First-principles data

Within PBEsol, a nanosheet of In4Ga2Se5S (-0.75% biaxial strain in its plane) is found to have a mean distance to the nearest neighbour of 2.503 Å, a height between the outermost atoms of 5.362 Å, a shortest distance from In to its first shell of neighbours of 2.524 Å and a longest distance from In to its first shell of neighbours of 2.759 Å.